First-principles data

La2Ni2S (space group No. 166); PBEsol; volume: 21.2 Å³/atom
As2MgZr (space group No. 141); r2SCAN; volume: 20.8 Å³/atom
CeCu3Gd11O24Sr (space group No. 1); HSE06; volume: 13.9 Å³/atom
TiAl2Ge (space group Pmma); r2SCAN; volume: 15.9 Å³/atom